Simulation summary

Within r2SCAN, NiCuH (space group P4/mmm) is found to have a rigidity modulus of 72 GPa and a modulus of elasticity of 191 GPa.
Within r²SCAN+U, Ag3Ru2Sb(SO4)6 (space group P1) is found to have a rigidity modulus of 17 GPa and a modulus of elasticity of 44 GPa.
Within r2SCAN, Cm3TaO7 (space group Pnma) is found to have a rigidity modulus of 72 GPa and a modulus of elasticity of 181 GPa.
Within r²SCAN+rVV10, NaTaB3 (space group R-3m) is found to have a rigidity modulus of 58 GPa and a modulus of elasticity of 146 GPa.
Ni3Ta7O20 (space group P-1) was studied in r2SCAN, where its rigidity modulus equals 85 GPa and its modulus of elasticity equals 220 GPa.
Within r²SCAN+U+rVV10, Cs2W2O7 (space group P-1) is found to have a rigidity modulus of 30 GPa and a modulus of elasticity of 77 GPa.
Within PBEsol, ZrGeSb (space group P4/nmm) is found to have a rigidity modulus of 81 GPa and a modulus of elasticity of 195 GPa.
Li2ZnF4 (space group Cmmm) was studied in r2SCAN, where its rigidity modulus equals 27 GPa and its modulus of elasticity equals 69 GPa.
Within r²SCAN+rVV10, ZnGe2I6 (space group P-3m1) is found to have a rigidity modulus of 9 GPa and a modulus of elasticity of 24 GPa.
AgBi2Te4 (space group C2/m) was studied in r²SCAN+rVV10, where its rigidity modulus equals 14 GPa and its modulus of elasticity equals 38 GPa.
Within r2SCAN, Sc4Pt12B (space group Im-3m) is found to have a rigidity modulus of 82 GPa and a modulus of elasticity of 218 GPa.
Within r2SCAN, CuVS3 (space group C2221) is found to have a rigidity modulus of 10 GPa and a modulus of elasticity of 24 GPa.
Within r²SCAN+rVV10, Mg4Te3Se (space group R32) is found to have a rigidity modulus of 7 GPa and a modulus of elasticity of 20 GPa.
Within r2SCAN, KNdW2O8 (space group I-4) is found to have a rigidity modulus of 36 GPa and a modulus of elasticity of 95 GPa.
Within r2SCAN, W3GaSi5 (space group C2) is found to have a rigidity modulus of 167 GPa and a modulus of elasticity of 402 GPa.
Within r²SCAN+rVV10, MgRhSb (space group F-43m) is found to have a rigidity modulus of 37 GPa and a modulus of elasticity of 100 GPa.
Zr2N2Te (space group P-3m1) was studied in r²SCAN+rVV10, where its rigidity modulus equals 74 GPa and its modulus of elasticity equals 191 GPa.
Within r2SCAN, GeSi7C8 (space group P3m1) is found to have a rigidity modulus of 196 GPa and a modulus of elasticity of 454 GPa.
KYZrO4 (space group P-421m) was studied in PBEsol, where its rigidity modulus equals 45 GPa and its modulus of elasticity equals 115 GPa.
Within r2SCAN, LuHf2Re6 (space group R-3m) is found to have a rigidity modulus of 65 GPa and a modulus of elasticity of 180 GPa.
K4BeP2 (space group R-3m) was studied in r2SCAN, where its rigidity modulus equals 9 GPa and its modulus of elasticity equals 23 GPa.
RbLi3Sc2Sb2Te2 (space group R3m) was studied in r²SCAN+rVV10, where its rigidity modulus equals 26 GPa and its modulus of elasticity equals 64 GPa.
Cu4Hf7S16 (space group R-3m) was studied in r2SCAN, where its rigidity modulus equals 32 GPa and its modulus of elasticity equals 84 GPa.
KBa3Pb3Cl13 (space group R3) was studied in r2SCAN, where its rigidity modulus equals 8 GPa and its modulus of elasticity equals 22 GPa.
Within r2SCAN, Ta2O5 (space group C2221) is found to have a rigidity modulus of 101 GPa and a modulus of elasticity of 260 GPa. When Ta2O5 (phase not stated) is measured, the shear modulus is 58 GPa (effective C44 of textured sputtered film, surface acoustic waves) and the Young's modulus is 116 GPa (film, ion-beam sputtered, 150 nm on fused silica, nanoindentation continuous stiffness).
Within r2SCAN, MgZr2Cu2 (space group P4/mbm) is found to have a rigidity modulus of 34 GPa and a modulus of elasticity of 92 GPa.
ScHf5Pd16Si7 (space group Pmm2) was studied in r2SCAN, where its rigidity modulus equals 74 GPa and its modulus of elasticity equals 198 GPa.
Within r2SCAN, Cs2Ta3ReO12 (space group P4332) is found to have a rigidity modulus of 87 GPa and a modulus of elasticity of 211 GPa.
Within r2SCAN, KSr4Hf3Ti2ON9 (space group P4/nmm) is found to have a rigidity modulus of 46 GPa and a modulus of elasticity of 123 GPa.
Y5Sb4 (space group Cmce) was studied in r2SCAN, where its rigidity modulus equals 33 GPa and its modulus of elasticity equals 84 GPa.
Zr6C5O (space group C2/m) was studied in r2SCAN, where its rigidity modulus equals 173 GPa and its modulus of elasticity equals 413 GPa.
Cs6Ag3Ta2SbTe8Se4 (space group Fddd) was studied in r²SCAN+rVV10, where its rigidity modulus equals 5 GPa and its modulus of elasticity equals 15 GPa.